Calculated properties

1. rubidium uranium sulfide (Rb5US6) (C2/m): HSE computed bandgap 0.2 eV